Calculated properties

optB86b-vdW on r2SCAN geometries run on ZrB2 (zirconium diboride) (space group P6/mmm), Na in solid solution, rich limits from the elemental reference phases or the onset of spontaneous vacancy formation, neglecting secondary compound phases (remark: the same calculation in r2SCAN missed its lab check; may not be converged with the cell's size; this route is in doubt) finished: equilibrium activation energy Q for diffusion via Zr vacancies in the Zr-rich limit, measured from its lowest-energy site = 10.74 eV, equilibrium activation energy for diffusion by the Zr vacancy mechanism, relative to its most stable site (B-rich limit) = 7.58 eV